Simulation summary

1. amorphous In-Ga-Zn oxide (In:Ga:Zn = 2:2:1): DFT (r2SCAN) (remark: a learned potential made the glass) share of O atoms with coordination number 3 60 %, share of O atoms with coordination number 4 40 %, share of O atoms with coordination number 5 1 %
2. 2:1:3 amorphous In-Ga-Zn oxide (In:Ga:Zn atomic ratio): DFT (r2SCAN) (remark: a learned potential made the glass) share of O atoms with coordination number 3 31 %, share of O atoms with coordination number 4 67 %, share of O atoms with coordination number 5 2 %
3. amorphous In2O3: DFT (r2SCAN) (remark: a learned potential made the glass) share of O atoms with coordination number 3 34 %, share of O atoms with coordination number 4 65 %, share of O atoms with coordination number 5 1 %